Within PBE, the (001) facet of MgHg2 (I4/mmm, tetragonal) (8.8 Å thick) (remark: doubtful) is found to have an electronic DOS in a window of about ±0.2 eV centered on the Fermi energy of 0.450 states/eV per atom.
Within PBEsol, an oxygen atom occupying a nitrogen lattice site (ON) (next to 2 Cr and 4 Hf) in Hf4CrN5 (I4/m, tetragonal) (1 of 15 replaced) is found to have a ΔE_sub of -1.46 eV.
Mo3WPt6Au6 (I4mm, tetragonal) was studied in r2SCAN, where its magnetic moment per atom equals 0.66 μB per atom.
Within HSE06@PBE, an isolated sheet of BiSb3Se2Te4 (Cm, monoclinic) (2 layers thick) is found to have a calculated minimum direct energy gap of 0.697 eV.